First-principles data

Ru at the Σ9 (114)[1-10] symmetric tilt grain boundary in bcc Mo, substituting for Mo, 2.37 solute atoms per nm² by DFT-r2SCAN => shortest Ru-Mo distance 2.49 Å, Bader charge of the Ru solute -1.04 e, expansion normal to the boundary, relative to the clean one -0.06 Å